Computed values

MoO<sub>2</sub>Cl<sub>2</sub>–graphene adsorption complex (freestanding sheet), coverage 0.77 × 10¹⁴ cm⁻², molecular state / r2SCAN+rVV10 / shortest nonbonded Mo···C distance between adsorbate Mo and surface C: 3.86 Å / largest change in molybdenum-oxygen bond length on adsorption: 0.004 Å / largest change in molybdenum-chlorine bond length on adsorption: 0.003 Å